With LAK on r²SCAN geometries, we obtain for GaAlAs2 (space group P-4m2) with 12.5% of the Al atoms replaced by Zn (1.4×10²¹ cm⁻³) (ordered alloy, periodic array of neutral dopants, at the undoped r2SCAN lattice, no spin-orbit coupling) (remark: not checked against measurements) an E_V − E_F (undoped host with the same number of holes in jellium) of 0.284 eV.
With TASK on r²SCAN+rVV10 geometries, we obtain for Sb-doped 2H-MoSe2 (P63/mmc, 6.25% of Se sites substituted, 2.0×10²¹ cm⁻³) (bulk layered crystal, periodic array of neutral dopants, at the undoped r2SCAN+rVV10 lattice, no spin-orbit coupling) (remark: not checked against measurements) an E_F depth below E_V (undoped host in the RBA, same hole density p) of 0.478 eV and a rigid-band DOS at E_F of the host at the same p-type carrier concentration of 1.4e+22 per eV per cm³.